With HSE06 on r2SCAN geometries, we obtain for an O atom (bonded to 4 In; 2.66 Å from the defect) (the higher in coupling of 2 such) at an O vacancy holding one H (charge -1; as H on metal; the missing O was bonded to 4 In; nearest metals In at 1.7 Å, In at 1.9 Å, In at 2.2 Å, In at 3.1 Å and In at 3.7 Å) in amorphous 10:1:1 indium-gallium-zinc oxide (remark: such values missed their lab check; a learned potential made the glass; it may ionize in a larger cell; metals trap two of the electrons, and in HSE06 such forms are almost never as stable as charge +1) a ¹⁷O C_Q of 2.74 MHz.
Calculations on an O atom (of a hydroxyl; neighbours Ga at 1.91 Å (which has 4 O), Zn at 2.00 Å (4 O); H at 0.968 Å; 0.97 Å from the defect) at interstitial H (charge +1; as a hydroxyl; nearest metals Ga at 2.4 Å, Zn at 2.5 Å, Ga at 3.2 Å, In at 3.3 Å and In at 3.6 Å) in amorphous 1:1:2 indium-gallium-zinc oxide with HSE06 on r2SCAN geometries (remark: such values missed their lab check; a learned potential made the glass; the sign means little, as η is near 1) yield a ¹⁷O C_Q of 6.63 MHz and a quadrupole asymmetry parameter η of 0.94.
With HSE06 on r2SCAN geometries, we obtain for an O atom (bonded to 3 In and 2 Zn; to 2 In and 2 Zn without the defect; 3.06 Å from the defect) at an O vacancy (charge 0; the missing O was bonded to 2 In and 3 Zn; nearest metals Zn at 2.0 Å, In at 2.0 Å, Zn at 2.1 Å, In at 2.2 Å and Zn at 2.5 Å) in amorphous oxide of In and Zn in the atomic ratio 1:2 (remark: such values missed their lab check; a learned potential made the glass; it may ionize in a larger cell) a ¹⁷O C_Q of 2.37 MHz.
With LAK on r2SCAN geometries, we obtain for an O atom (bonded to 1 Ga and 3 Zn; 3.70 Å from the defect) at an O vacancy (charge 0; the missing O was bonded to 1 Ga and 2 Zn; nearest metals Zn at 1.5 Å, Ga at 1.7 Å, Zn at 1.9 Å, Zn at 3.2 Å and Zn at 3.5 Å) in melt-quenched amorphous InGaZnO4 (quench rate 3 K/ps) (remark: such values missed their lab check; a learned potential made the glass) a ¹⁷O C_Q of 2.16 MHz.
Calculations on an O atom (bonded to 4 Ga; 3.52 Å from the defect) at an O vacancy holding two H (charge 0; as two H on metals; the missing O was bonded to 3 Ga; nearest metals Ga at 1.8 Å, Ga at 2.0 Å, Ga at 2.4 Å, Ga at 2.8 Å and Zn at 3.2 Å) in amorphous In-Ga-Zn oxide (In:Ga:Zn = 1:4:1) with HSE06 on r2SCAN geometries (remark: such values missed their lab check; a learned potential made the glass) yield a ¹⁷O C_Q of 3.40 MHz.
With HSE06 on r2SCAN geometries, we obtain for an O atom (bonded to 2 In and 1 Zn at 1.93 to 2.16 Å) in amorphous In-Ga-Zn oxide (In:Ga:Zn = 1:1:4) (defect-free, quenched sample 1) (remark: such values missed their lab check; a learned potential made the glass) a ¹⁷O C_Q of 3.18 MHz.
Calculations on an O atom (bonded to 4 Zn at 1.94 to 2.04 Å) in amorphous Ga-Zn oxide (Ga:Zn = 1:1) (defect-free, quenched sample 1) with DFT-r2SCAN (remark: such values missed their lab check; a learned potential made the glass; the sign means little, as η is near 1) yield a ¹⁷O C_Q of 1.50 MHz and a quadrupole asymmetry parameter η of 0.93.
Calculations on an O atom (bonded to 1 Ga and 3 Zn; to 1 Ga and 2 Zn without the defect; 2.94 Å from the defect) at interstitial H (charge -1; as a hydroxyl; nearest metals Zn at 2.4 Å, Zn at 2.4 Å, Zn at 2.6 Å, Ga at 2.7 Å and Ga at 2.8 Å) in amorphous 1:3:6 indium-gallium-zinc oxide with DFT-r2SCAN (remark: such values missed their lab check; a learned potential made the glass; metals trap two of the electrons, and in HSE06 such forms are almost never as stable as charge +1; includes a lasting rearrangement of the glass) yield a ¹⁷O C_Q of -3.80 MHz and a quadrupole asymmetry parameter η of 0.52.
Calculations on an O atom (bonded to 3 In and 1 Ga; 2.96 Å from the defect) at interstitial H (charge -1; as H on metal; nearest metals In at 1.8 Å, Ga at 2.2 Å, Ga at 2.7 Å, Zn at 3.1 Å and In at 3.1 Å) in amorphous In-Ga-Zn oxide (In:Ga:Zn = 1:2:1) with HSE06 on r2SCAN geometries (remark: such values missed their lab check; a learned potential made the glass; usually not the lowest form at this charge; the sign means little, as η is near 1) yield a ¹⁷O C_Q of -3.19 MHz.
Calculations on an O atom (bonded to 2 In and 1 Ga; 3.55 Å from the defect) at an O vacancy (charge +2; the missing O was bonded to 1 In and 2 Ga; nearest metals Ga at 1.9 Å, In at 2.5 Å, Ga at 2.7 Å, In at 3.4 Å and Ga at 3.5 Å) in amorphous oxide of In and Ga in the atomic ratio 1:1 with DFT-r2SCAN (remark: such values missed their lab check; a learned potential made the glass; includes a lasting rearrangement of the glass) yield a ¹⁷O C_Q of 5.34 MHz and a quadrupole asymmetry parameter η of 0.71.
With r2SCAN with semicore states, we obtain for an O atom (bonded to 3 Ga at 1.82 to 1.96 Å) in amorphous Ga2O3 (defect-free, quenched sample 3) (remark: such values missed their lab check; a learned potential made the glass) a ¹⁷O C_Q of 4.94 MHz.
With LAK on r2SCAN geometries, we obtain for an O atom (bonded to 3 In; 3.23 Å from the defect) at an O vacancy holding two H (charge 0; as two H on metals; the missing O was bonded to 2 In and 1 Zn; nearest metals Zn at 1.9 Å, In at 2.0 Å, In at 2.1 Å, In at 3.1 Å and In at 3.4 Å) in amorphous oxide of In and Zn in the atomic ratio 1:1 (remark: such values missed their lab check; a learned potential made the glass; includes a lasting rearrangement of the glass) a ¹⁷O C_Q of 5.02 MHz.